{"compound": "W15Rh48Cu", "space_group": "Fmm2", "method": "r²SCAN", "density [g/cm^3]": 14.38, "formation energy ΔE_cp relative to the most competing phases [meV per atom]": 3, "cohesion energy [eV atom⁻¹]": 6.27, "DOS(E_F) [per eV per atom]": 0.77}
{"compound": "Ba24OsV7O40", "space_group": "I-4m2", "method": "r2SCAN+U", "density [g/cm^3]": 5.88, "formation energy ΔE_cp relative to the most competing phases [meV per atom]": 66}
{"compound": "Cr2ZrO8", "space_group": "P-3m1", "method": "r²SCAN", "density [g/cm^3]": 3.23, "formation energy ΔE_cp relative to the most competing phases [meV per atom]": -28, "cohesion energy [eV atom⁻¹]": 5.49}
{"compound": "Rb2Zr3Te6", "space_group": "C2/m", "method": "r2SCAN+rVV10", "density [g/cm^3]": 5.29, "formation energy ΔE_cp relative to the most competing phases [meV per atom]": 0, "cohesion energy [eV atom⁻¹]": 4.31, "DOS(E_F) [per eV per atom]": 0.45}
{"compound": "Hf2TcPd", "space_group": "Fm-3m", "method": "r²SCAN", "density [g/cm^3]": 13.29, "formation energy ΔE_cp relative to the most competing phases [meV per atom]": 68, "cohesion energy [eV atom⁻¹]": 6.40, "DOS(E_F) [per eV per atom]": 0.71}
{"compound": "ZnBeTe2", "space_group": "P-4m2", "method": "r2SCAN+rVV10", "density [g/cm^3]": 5.41, "formation energy ΔE_cp relative to the most competing phases [meV per atom]": 18, "cohesion energy [eV atom⁻¹]": 3.11}
{"compound": "La3Mg7In4", "space_group": "Immm", "method": "r2SCAN+rVV10", "density [g/cm^3]": 4.73, "formation energy ΔE_cp relative to the most competing phases [meV per atom]": 36, "cohesion energy [eV atom⁻¹]": 2.94, "DOS(E_F) [per eV per atom]": 0.40}
{"compound": "TbPtIn5", "space_group": "P4/mmm", "method": "r2SCAN+rVV10", "density [g/cm^3]": 9.60, "formation energy ΔE_cp relative to the most competing phases [meV per atom]": 23, "DOS(E_F) [per eV per atom]": 0.38}
{"compound": "Mo7CS16", "space_group": "Cm", "method": "r2SCAN+D4", "density [g/cm^3]": 4.58, "formation energy ΔE_cp relative to the most competing phases [meV per atom]": 199}
{"compound": "lanthanum sulfate", "space_group": "R-3c", "method": "r²SCAN", "density [g/cm^3]": 2.82, "formation energy ΔE_cp relative to the most competing phases [meV per atom]": 42, "cohesion energy [eV atom⁻¹]": 5.29, "lab value": "La2(SO4)3 (orthorhombic): density = 3.6 g/cm³"}
{"compound": "Sc4Ir3Zn", "space_group": "I4/mmm", "method": "r²SCAN", "density [g/cm^3]": 10.08, "formation energy ΔE_cp relative to the most competing phases [meV per atom]": 15, "cohesion energy [eV atom⁻¹]": 5.82, "DOS(E_F) [per eV per atom]": 0.39}
{"compound": "YMg4Pd", "space_group": "Pmma", "method": "r²SCAN", "density [g/cm^3]": 3.61, "formation energy ΔE_cp relative to the most competing phases [meV per atom]": 19, "cohesion energy [eV atom⁻¹]": 2.86, "DOS(E_F) [per eV per atom]": 0.52}
{"compound": "NaV3O7", "space_group": "C2", "method": "r2SCAN+U", "density [g/cm^3]": 3.44, "formation energy ΔE_cp relative to the most competing phases [meV per atom]": 9}
{"compound": "HgCdTe2", "space_group": "C2/m", "method": "r²SCAN", "density [g/cm^3]": 7.44, "formation energy ΔE_cp relative to the most competing phases [meV per atom]": 135, "cohesion energy [eV atom⁻¹]": 1.77}
{"compound": "La2MgNiO6", "space_group": "R-3", "method": "r2SCAN+U+rVV10", "density [g/cm^3]": 6.72, "formation energy ΔE_cp relative to the most competing phases [meV per atom]": -18}
{"compound": "α-AgVO3", "space_group": "C2/c", "method": "r²SCAN", "density [g/cm^3]": 4.76, "formation energy ΔE_cp relative to the most competing phases [meV per atom]": 5, "cohesion energy [eV atom⁻¹]": 5.06, "lab value": "AgVO3 (orthorhombic): density = 5200 kg/m³, or 5.2 g/cm³"}
{"compound": "Cd2Si2Sb3P", "space_group": "C2", "method": "r²SCAN", "density [g/cm^3]": 5.06, "formation energy ΔE_cp relative to the most competing phases [meV per atom]": 71, "cohesion energy [eV atom⁻¹]": 2.85}
{"compound": "Bi3TeO7", "space_group": "C2221", "method": "r²SCAN", "density [g/cm^3]": 8.54, "formation energy ΔE_cp relative to the most competing phases [meV per atom]": 136, "cohesion energy [eV atom⁻¹]": 3.78, "DOS(E_F) [per eV per atom]": 0.14}
{"compound": "Rb2TiTeO6", "space_group": "R3", "method": "r²SCAN", "density [g/cm^3]": 4.62, "formation energy ΔE_cp relative to the most competing phases [meV per atom]": 9, "cohesion energy [eV atom⁻¹]": 4.62}
{"compound": "half-Heusler NbCoSb", "method": "r2SCAN+rVV10", "density [g/cm^3]": 8.72, "formation energy ΔE_cp relative to the most competing phases [meV per atom]": 153, "cohesion energy [eV atom⁻¹]": 5.06, "DOS(E_F) [per eV per atom]": 1.14, "lab value": "density = 8.853 g/cm³ (half-Heusler, polycrystal, from lattice constant, hot pressed at 1000 C, X-ray density)"}
{"compound": "TlCuTe", "space_group": "P-6m2", "method": "r2SCAN+rVV10", "density [g/cm^3]": 8.01, "cohesion energy [eV atom⁻¹]": 3.15, "DOS(E_F) [per eV per atom]": 0.16}
{"compound": "BaGd2Se6", "space_group": "Immm", "method": "r²SCAN", "density [g/cm^3]": 5.99, "formation energy ΔE_cp relative to the most competing phases [meV per atom]": 46, "cohesion energy [eV atom⁻¹]": 4.53}
{"compound": "GaMoO4", "space_group": "C2/m", "method": "r2SCAN+U+rVV10", "density [g/cm^3]": 6.16, "formation energy ΔE_cp relative to the most competing phases [meV per atom]": 18}
{"compound": "AgHgGaS3", "space_group": "Cm", "method": "r²SCAN", "density [g/cm^3]": 5.71, "formation energy ΔE_cp relative to the most competing phases [meV per atom]": 38, "cohesion energy [eV atom⁻¹]": 2.95}
{"compound": "WTe3O12", "space_group": "P-1", "method": "r²SCAN", "density [g/cm^3]": 6.72, "formation energy ΔE_cp relative to the most competing phases [meV per atom]": 11, "cohesion energy [eV atom⁻¹]": 4.32}
{"compound": "Ca2MnZrO6", "space_group": "P21/c", "method": "r2SCAN+U", "density [g/cm^3]": 4.61, "formation energy ΔE_cp relative to the most competing phases [meV per atom]": 3}
{"compound": "double perovskite Sr2CdWO6", "space_group": "P2_1/c", "method": "r²SCAN", "density [g/cm^3]": 6.90, "formation energy ΔE_cp relative to the most competing phases [meV per atom]": -14, "cohesion energy [eV atom⁻¹]": 5.60}
{"compound": "Ta2Cr3Si", "space_group": "P6_3/mmc", "method": "GGA-PBEsol", "density [g/cm^3]": 11.29, "formation energy ΔE_cp relative to the most competing phases [meV per atom]": -71, "DOS(E_F) [per eV per atom]": 0.40}
{"compound": "CdAlSbS", "space_group": "R3m", "method": "r²SCAN", "density [g/cm^3]": 4.46, "formation energy ΔE_cp relative to the most competing phases [meV per atom]": 19, "cohesion energy [eV atom⁻¹]": 3.12}
{"compound": "Dy2Pt9Ge3", "space_group": "C2/c", "method": "r²SCAN", "density [g/cm^3]": 16.31, "formation energy ΔE_cp relative to the most competing phases [meV per atom]": 12, "DOS(E_F) [per eV per atom]": 0.33}
{"compound": "VCoAl", "space_group": "Cmcm", "method": "GGA-PBEsol", "density [g/cm^3]": 6.38, "formation energy ΔE_cp relative to the most competing phases [meV per atom]": -1, "DOS(E_F) [per eV per atom]": 0.43}
{"compound": "CsMn2P2", "space_group": "I4/mmm", "method": "r²SCAN", "density [g/cm^3]": 4.16, "formation energy ΔE_cp relative to the most competing phases [meV per atom]": -27, "cohesion energy [eV atom⁻¹]": 3.46, "DOS(E_F) [per eV per atom]": 0.76}